{"compound": "WFeGe", "space_group": "F-43m", "method": "r2SCAN+rVV10", "magnetic moment [μB/atom]": 0.00}
{"compound": "bixbyite Al2O3", "method": "DFT (r2SCAN)", "magnetic moment [μB/atom]": 0.00}
{"compound": "W2ReC3", "space_group": "R32", "method": "DFT (r2SCAN)", "magnetic moment [μB/atom]": 0.00}
{"compound": "FeB4", "space_group": "P4_2/nmc", "method": "DFT (r2SCAN)", "magnetic moment [μB/atom]": 0.00}
{"compound": "Y3N2S", "space_group": "P-3m1", "method": "DFT (r2SCAN)", "magnetic moment [μB/atom]": 0.00}
{"compound": "Ca3FeN3", "space_group": "P63/m", "method": "DFT (r2SCAN)", "magnetic moment [μB/atom]": 0.00}
{"compound": "CaV4O9", "space_group": "P4/n", "method": "r2SCAN+U", "remark": "the magnetic order is undecided", "magnetic moment [μB/atom]": 0.00}
{"compound": "CrAs", "space_group": "P6_3/mmc", "experimental value": "CrAs (zincblende, F-43m): saturation moment per atom = 1.5 μB (film, 300 K, epitaxial on GaAs(001), field in plane, SQUID magnetometry)", "method": "DFT (r2SCAN)", "magnetic moment [μB/atom]": 0.00}